Cs2Ag3BH4 (P3m1)
functional: r2SCAN+rVV10
spectral width of the transparent region above the lowest plasmon frequency: 0.41 eV
spectral bandwidth of optical hyperbolicity: 1.41 eV
chroma: 27
L*: 79
colour coordinate a*: -6
CIELAB b*: 26

KNaCu₅P₃ (R3m)
functional: r2SCAN+rVV10
spectral width of the transparent region above the lowest plasmon frequency: 0.00 eV
spectral bandwidth of optical hyperbolicity: 1.33 eV
chroma: 18
L*: 60
colour coordinate a*: 10
CIELAB b*: -15

PbZrCl₂ (P-3m1)
functional: r2SCAN+rVV10
spectral width of the transparent region above the lowest plasmon frequency: 0.00 eV
spectral bandwidth of optical hyperbolicity: 0.96 eV
chroma: 13
L*: 71
colour coordinate a*: -3
CIELAB b*: -13

Rh₃Zn (I4/mmm)
functional: r²SCAN
spectral width of the transparent region above the lowest plasmon frequency: 0.00 eV
spectral bandwidth of optical hyperbolicity: 0.00 eV
L*: 88
minimum plasma energy over polarizations: 3.19 eV

TaBr2F2 (Cmmm)
functional: r²SCAN
spectral width of the transparent region above the lowest plasmon frequency: 2.17 eV
spectral bandwidth of optical hyperbolicity: 1.64 eV
chroma: 16
L*: 39
colour coordinate a*: 15
CIELAB b*: 2

NaNb₂S₄ (Pmm2)
functional: r2SCAN+rVV10
spectral width of the transparent region above the lowest plasmon frequency: 1.01 eV
spectral bandwidth of optical hyperbolicity: 0.58 eV
chroma: 7
L*: 62
colour coordinate a*: -2
CIELAB b*: -7

SrHgI (P4/nmm)
functional: r2SCAN+rVV10
spectral width of the transparent region above the lowest plasmon frequency: 0.00 eV
spectral bandwidth of optical hyperbolicity: 1.00 eV
chroma: 8
L*: 66
colour coordinate a*: -6
CIELAB b*: -4

Ca₃Hg₂ (P4/mbm)
functional: r²SCAN
spectral width of the transparent region above the lowest plasmon frequency: 0.00 eV
spectral bandwidth of optical hyperbolicity: 0.00 eV
chroma: 1
L*: 89
colour coordinate a*: 1
CIELAB b*: 1

RbYI₃ (P6₃/m)
functional: r2SCAN+rVV10
spectral width of the transparent region above the lowest plasmon frequency: 2.97 eV
spectral bandwidth of optical hyperbolicity: 1.23 eV
chroma: 3
L*: 36
colour coordinate a*: 0.00
CIELAB b*: -3

Ca3ZrN4 (I4/mmm)
functional: r2SCAN+rVV10
spectral width of the transparent region above the lowest plasmon frequency: 0.00 eV
spectral bandwidth of optical hyperbolicity: 0.22 eV
chroma: 11
L*: 60
colour coordinate a*: 3
CIELAB b*: 11

NaTe (P63/mmc)
functional: r2SCAN+rVV10
spectral width of the transparent region above the lowest plasmon frequency: 0.71 eV
spectral bandwidth of optical hyperbolicity: 3.02 eV
chroma: 1
L*: 69
colour coordinate a*: 0.00
CIELAB b*: -1

YScSe₂ (R-3m)
functional: r²SCAN
spectral width of the transparent region above the lowest plasmon frequency: 0.00 eV
spectral bandwidth of optical hyperbolicity: 0.00 eV
chroma: 48
L*: 76
colour coordinate a*: 2
CIELAB b*: 48

CaMgBiAs (I4/mmm)
functional: r2SCAN+rVV10
spectral width of the transparent region above the lowest plasmon frequency: 0.00 eV
spectral bandwidth of optical hyperbolicity: 1.57 eV
chroma: 12
L*: 57
colour coordinate a*: 6
CIELAB b*: -11

LiBi2 (P4/mmm)
functional: r²SCAN
spectral width of the transparent region above the lowest plasmon frequency: 0.38 eV
spectral bandwidth of optical hyperbolicity: 0.00 eV
chroma: 1
L*: 98
colour coordinate a*: 0.00
CIELAB b*: 1

Na₇TlSe₂ (I4/mmm)
functional: r2SCAN+rVV10
spectral width of the transparent region above the lowest plasmon frequency: 0.39 eV
spectral bandwidth of optical hyperbolicity: 1.17 eV
chroma: 9
L*: 64
colour coordinate a*: -9
CIELAB b*: 0.00

Rb3BrF (P3m1)
functional: r²SCAN
spectral width of the transparent region above the lowest plasmon frequency: 5.04 eV
spectral bandwidth of optical hyperbolicity: 1.29 eV
chroma: 44
L*: 53
colour coordinate a*: -26
CIELAB b*: 36

δ-YH₂ (Fm-3m)
functional: r2SCAN+rVV10
spectral width of the transparent region above the lowest plasmon frequency: 0.38 eV
spectral bandwidth of optical hyperbolicity: 0.00 eV
chroma: 16
L*: 53
colour coordinate a*: -10
CIELAB b*: -13

Na₃Hg (Fm-3m)
functional: r²SCAN
spectral width of the transparent region above the lowest plasmon frequency: 0.00 eV
spectral bandwidth of optical hyperbolicity: 0.00 eV
chroma: 5
L*: 93
colour coordinate a*: -2
CIELAB b*: 5

Sc₂TiN₃ (I4/mmm)
functional: r²SCAN
spectral width of the transparent region above the lowest plasmon frequency: 0.00 eV
spectral bandwidth of optical hyperbolicity: 0.00 eV
chroma: 13
L*: 52
colour coordinate a*: -8
CIELAB b*: -9

CaLuC₄ (I4₁/amd)
functional: r²SCAN
spectral width of the transparent region above the lowest plasmon frequency: 1.80 eV
spectral bandwidth of optical hyperbolicity: 0.30 eV
chroma: 65
L*: 73
colour coordinate a*: 20
CIELAB b*: 62

Be₃Ti₂N₄ (P-6m2)
functional: r2SCAN+rVV10
spectral width of the transparent region above the lowest plasmon frequency: 0.03 eV
spectral bandwidth of optical hyperbolicity: 0.37 eV
chroma: 20
L*: 58
colour coordinate a*: 19
CIELAB b*: 5

Li2PdCl5 (C2/m)
functional: r2SCAN+rVV10
spectral width of the transparent region above the lowest plasmon frequency: 4.19 eV
spectral bandwidth of optical hyperbolicity: 2.02 eV
chroma: 12
L*: 64
colour coordinate a*: -4
CIELAB b*: 12

Li₂Au (Fm-3m)
functional: r²SCAN
spectral width of the transparent region above the lowest plasmon frequency: 0.16 eV
spectral bandwidth of optical hyperbolicity: 0.00 eV
chroma: 29
L*: 88
colour coordinate a*: -7
CIELAB b*: 28

ZrBrCl₂ (Cmcm)
functional: r²SCAN
spectral width of the transparent region above the lowest plasmon frequency: 2.26 eV
spectral bandwidth of optical hyperbolicity: 1.82 eV
chroma: 33
L*: 48
colour coordinate a*: 27
CIELAB b*: 20